crystal, symmetry, system, theory, remark, result
AlGa, R-3m, -, MGGAC, -, DOS within ~0.2 eV of EF 0.380 states/eV per atom; mean Fermi velocity ⟨vF⟩ 14.22 10⁵ m/s
tetragonal MoPtTi2, P4/mmm, -, hybrid DFT (HSE06), -, DOS within ~0.2 eV of EF 0.547 states/eV per atom; mean Fermi velocity ⟨vF⟩ 4.207 10⁵ m/s
AlCo3, Pm-3m, -, DFT (LDA), -, DOS within ~0.2 eV of EF 1.709 states/eV per atom; mean Fermi velocity ⟨vF⟩ 1.548 10⁵ m/s; spin polarisation in the vicinity of the Fermi level -64.55 %; maximum site-projected spin moment 1.238 Bohr magnetons
CaNiSi2, P63/mmc, +1% uniaxial strain along [0001], rev-vdW-DF2, -, DOS within ~0.2 eV of EF 0.312 states/eV per atom
rhombohedral Mn2S3 (manganese(III) sulfide), R-3c, 6 GPa, DFT (r2SCAN), -, DOS within ~0.2 eV of EF 0.410 states/eV per atom; maximum site-projected spin moment 2.598 Bohr magnetons
tetragonal F4Gd3S2, I4/mmm, uniaxial strain ε = +3% along [001], hybrid DFT (HSE06), -, "DOS within ~0.2 eV of EF 0.142 states/eV per atom; spin polarisation in the vicinity of the Fermi level 48.96 %; maximum site-projected spin moment 7.035 Bohr magnetons; strain energy per atom 5.430 meV atom⁻¹; σ (uniaxial, tension positive) 3.284 GPa"
tetragonal Al4GaIr5, P4/mmm, "[110], [001] shear strain component = +4.5%", DFT (r2SCAN), -, DOS within ~0.2 eV of EF 0.270 states/eV per atom; strain energy per atom 11.05 meV atom⁻¹; tangential stress 5.836 GPa
tetragonal HfSi4TiZr4, P4/m, -2% (001) biaxial strain, HSE03, -, DOS within ~0.2 eV of EF 0.737 states/eV per atom; strain energy per atom 13.68 meV atom⁻¹; average in-plane stress (tensile positive) -6.046 GPa
FeCoSi, P63/mmc, -, LDA (VWN), -, DOS within ~0.2 eV of EF 1.145 states/eV per atom; spin polarisation in the vicinity of the Fermi level -38.20 %; maximum site-projected spin moment 1.675 Bohr magnetons
HfNbZn6, P4/mmm, -, DFT-PBEsol, -, DOS within ~0.2 eV of EF 0.492 states/eV per atom; shear modulus (VRH average) 62.38 GPa; Hill Young's modulus EH 160.7 GPa; elastic constant C11 174.0 GPa; elastic constant C12 106.2 GPa; elastic constant C13 99.05 GPa
tetragonal Hg2Mg2S3Te, P4mm, -, hybrid DFT (HSE06), -, DOS within ~0.2 eV of EF 0.111 states/eV per atom
hexagonal MnSiN2 (manganese silicon nitride), P63/mmc, -, DFT (r2SCAN), not the ground state, DOS within ~0.2 eV of EF 0.109 states/eV per atom; spin polarisation in the vicinity of the Fermi level 91.12 %; shear modulus (VRH average) 152.2 GPa; Hill Young's modulus EH 370.7 GPa; elastic constant C11 328.9 GPa; elastic constant C12 85.36 GPa
Nb2Mo5, C2/m, -, DFT (r2SCAN), -, DOS within ~0.2 eV of EF 0.511 states/eV per atom; shear modulus (VRH average) 105.3 GPa; Hill Young's modulus EH 276.3 GPa; Poisson's ratio (Voigt–Reuss–Hill average) 0.311; longitudinal sound velocity vl (polycrystalline) 6.290 km s⁻¹; polycrystalline shear wave velocity 3.292 km s⁻¹
orthorhombic LiPd5, Cmmm, lattice fixed to that of Pd5Cu, DFT-PBEsol, -, DOS within ~0.2 eV of EF 1.137 states/eV per atom
Y2Hf2Co3, R-3m, -, DFT-PBEsol, -, DOS within ~0.2 eV of EF 0.645 states/eV per atom
ScAuSn5, P4/mmm, -, hybrid DFT (HSE06), doubtful, DOS within ~0.2 eV of EF 0.421 states/eV per atom
Mn2Rh3Sb, P-3m1, -3% biaxial strain in the (0001) plane, DFT-PBEsol, -, DOS within ~0.2 eV of EF 0.579 states/eV per atom; spin polarisation in the vicinity of the Fermi level -6.89 %; maximum site-projected spin moment 3.677 Bohr magnetons; magnetocrystalline anisotropy energy (positive for an easy axis) 0.099 meV atom⁻¹; magnetocrystalline anisotropy constant K (K > 0 for an easy axis) 1.121 MJ/m³; atomic orbital magnetic moment (most magnetic element) 0.022 Bohr magnetons
TiMoReSe6, P3m1, -, LAK, -, DOS within ~0.2 eV of EF 0.305 states/eV per atom; maximum site-projected spin moment 1.077 Bohr magnetons
orthorhombic CuMnSc2Si4, Amm2, +2.4% (001) biaxial strain, DFT (r2SCAN), -, DOS within ~0.2 eV of EF 0.434 states/eV per atom; strain energy per atom 16.40 meV atom⁻¹; average in-plane stress (tensile positive) 7.426 GPa
CrCu2ZnN, P4/mmm, -, DFT (r2SCAN), -, DOS within ~0.2 eV of EF 0.345 states/eV per atom; spin polarisation in the vicinity of the Fermi level 8.18 %; maximum site-projected spin moment 2.725 Bohr magnetons
AuPTe, Cm, +1.2% uniaxial strain along [010], DFT (r2SCAN), doubtful: it relaxed to a cell whose proportions differ from the given one's by over 8%, "DOS within ~0.2 eV of EF 0.235 states/eV per atom; mean Fermi velocity ⟨vF⟩ 6.476 10⁵ m/s; strain energy per atom 1.232 meV atom⁻¹; σ (uniaxial, tension positive) 1.342 GPa"
Pt4In3Ga, I4/mmm, -, rev-vdW-DF2, -, DOS within ~0.2 eV of EF 0.393 states/eV per atom
trigonal HfTe6Ti2, P-31m, -, r2SCAN+D3(BJ), "doubtful: the average over energy may be far from the value at the Fermi level itself, and can even change the other way", DOS within ~0.2 eV of EF 0.394 states/eV per atom
hexagonal MnNi5, P-62m, -, DFT-PBEsol, -, DOS within ~0.2 eV of EF 1.413 states/eV per atom; spin polarisation in the vicinity of the Fermi level -26.58 %; shear modulus (VRH average) 90.24 GPa; Hill Young's modulus EH 235.5 GPa; elastic constant C11 325.1 GPa; elastic constant C12 142.7 GPa